monoclinic HfO2 (P21/c), S on O's site next to W on Hf's site, charge -1, spin 3/2, on the O site with 3 Hf at a mean 2.08 Å, about C1 symmetry, nucleus: W with 5 O at 2.02 to 2.20 Å and 1 S at 2.29 Å, part of the defect and with the most spin; r2SCAN on HSE06 geometries (remark: transition-metal guests' couplings missed their lab check; the orbital term is left out, and may be large; the isotropic part lacks core polarization; in a test radical the isotropic part was over 25% off the all-electron value); axial hyperfine parameter b for ¹⁸³W (with A∥ = a + 2b): 1.24 MHz